DFT results

HISS run on 4H-SiC (P63mc), interstitial Rh, net spin 2 μB at charge +1 and 1 μB at charge 0, in a metastable form at charge +1 (remark: this method missed its lab check) finished: (0/+) level relative to the valence band maximum = 1.19 eV, (0/+) level's depth below the conduction band minimum = 2.49 eV
transition-state theory on optB88-vdW//r2SCAN+rVV10 run on amorphous Si3N4 with 4.3 NH2 and 4.3 NH per nm², bis(tert-butylimido)bis(dimethylamido)molybdenum adsorbed on a full inhibitor layer of acetic acid (bound by AcOH + NH2* → C2H3O2* + NH3; 4.3 per nm²), 1.16 nm² cell, gas at 10 Pa (remark: not checked against measurements; crowded by its periodic images; one patch of a glass that a learned potential made; the slab has a lower form; with estimated vibrations) finished: log10 θ_mol,eq (fractional, non-reactive) at 250 °C = -4.4
LAK on r2SCAN geometries run on a-Ga₂O₃, O atom (bonded to 3 Ga; 2.68 Å from the defect) at an O vacancy holding two H (charge 0; as two H on metals; the missing O was bonded to 4 Ga; nearest metals Ga at 1.8 Å, Ga at 2.1 Å, Ga at 2.2 Å, Ga at 2.3 Å and Ga at 3.2 Å) (remark: such values missed their lab check; a learned potential made the glass) finished: ¹⁷O quadrupole coupling C_Q (eQV_zz/h) = 5.97 MHz
r2SCAN + spin-orbit coupling run on β-Mo₂N (remark: not checked against measurements; the lattice has imaginary phonons at 295 K in one or more functionals) finished: ballistic-limit conductance per cross-sectional area, current crossing the (001) plane = 0.844 ×10¹⁵ S/m², ballistic-limit conductance per cross-sectional area, current crossing the (100) plane = 0.926 ×10¹⁵ S/m², ballistic-limit conductance per cross-sectional area, current crossing the (110) plane = 0.918 ×10¹⁵ S/m², ballistic-limit conductance per cross-sectional area, current crossing the (101) plane = 0.917 ×10¹⁵ S/m², ballistic-limit conductance per cross-sectional area, current crossing the (111) plane = 0.921 ×10¹⁵ S/m², direction-averaged specific Sharvin conductance = 0.910 ×10¹⁵ S/m²
ωB97M-V//ωB97X-D3(BJ) run on the gas-phase dissociative ionization e⁻ + FeF(CO) → Fe(CO)⁺ + F + 2 e⁻ (remark: not checked against measurements; unsure, as CCSD(T) disagrees) finished: thermochemical onset at 0 K = 12.11 eV
r2SCAN+rVV10 run on Hf₀.₅Zr₀.₅O₂, polar orthorhombic phase (Pca21), Hf₁₆Zr₁₆O₆₄ SQS (one configuration), (111) film strained biaxially by -2%, collective polarization reversal with role reversal of polar and spacer layers finished: mean displacement of the anion sublattice relative to the cation sublattice = 0.598 angstrom, mean effective charge of an anion over its switching displacement = -1.97 e
DD-r2SCAN run on wurtzite GaN (P63mc), Co on Ga's site, net spin 4 μB at charge 0 and 3 μB at charge -1 (remark: such barriers missed their lab check, and real ones can be far lower) finished: classical barrier for electron capture at charge state 0 (configuration-coordinate diagram) = 1.19 eV, nonradiative electron capture barrier in the Marcus approximation, charge state 0 before capture = 1.06 eV, hole capture barrier from Marcus theory (initial charge state -1) = 0.64 eV
r2SCAN run on ruthenium in place of an tantalum atom in amorphous Ta₄N, unweighted average over sites (remark: not checked against measurements; a learned potential made the glass; some hops differ from the host atom's; sites were chosen for an easy hop of the host's atom) finished: E_bind to an adjacent Ta vacancy (> 0 for attraction) = -0.25 eV, vacancy-assisted diffusion activation energy measured from the Ta self-diffusion value (difference of migration barriers, less the binding to the vacancy) = 0.83 eV
rev-vdW-DF2 run on substitutional Si atom in the top layer of Ir(100) (remark: the real surface reconstructs, unlike this one) finished: vertical position of Si above the clean surface's outermost atoms = -0.06 angstrom, off-center displacement of Si = 0.06 angstrom, distance from the silicon atom to its nearest iridium neighbor = 2.61 angstrom, q_Bader(Si) = 0.66 e, max. host atom displacement = 0.02 angstrom
CCSD(T)//PBE0-D3(BJ) run on gas-phase reaction ZrH(OMe)3 → ZrH(OMe)2 + OMe (remark: not checked against measurements) finished: bond dissociation enthalpy, ΔH_298 = 503.8 kJ mol⁻¹
r2SCAN on r2SCAN+rVV10 geometries run on am-Al₂O₃ with a surface OH concentration of 7.2 per nm², reacted SiH2 (turned into H3OSi (with OH from the slab, on Al)), adsorbed at an areal density of 0.90/nm² (remark: one small patch, and a learned potential made the glass; the surface is metastable, as it has a lower form; other products may be lower) finished: E_vac(with adsorbate) − E_vac(without adsorbate) = -0.17 eV
r2SCAN+rVV10 run on GaF₃(011̄2) at its fivefold site, top Ga atom (originally bonded to 5 F) carrying 1 TMEDA (TMEDA = tetramethylethylenediamine), 2.01 nm² surface cell finished: Bader partial charge on the gallium atom = 2.15 e, total Bader charge of the ligands = 0.46 e, distance the Ga atom is displaced outwards = 0.39 angstrom, shortest Ga–surface bond length = 1.87 angstrom, number of remaining Ga–surface bonds = 5